- Ba2SnTiO6 [No. 25]: PBE (remark: without LO-TO splitting) top optical phonon 648 cm-1